compound  symmetry  case  method  density of electronic states g(E) within roughly 0.4 eV on either side of the Fermi level [states/eV per atom]
Si3C  P3m1  -  DFT-PBE  0.200
MoSiC2  P3m1  N dopant on a C site (N_C) (next to 4 Mo), 1 of 16 replaced  DFT (LDA)  0.363